Computed values

Within r2SCAN+rVV10, an Al atom (in AlCl; bonded to Cl, and to 3 N of the surface) of reacted AlCl3 (split into AlCl (on N) and 2 × Cl (on Si)) on bare β-Si3N4(10-10) (coverage 0.76 per nm²) (remark: other products may be lower) is found to have an Al-Cl bond distance of 2.07 Å, a minimum adsorbate–substrate bond length d(Al–N) of 1.82 Å, a d_max(Al–N) to the surface of 2.20 Å and a z coordinate relative to the highest non-hydrogen atom of the slab without adsorbate of 1.1 Å.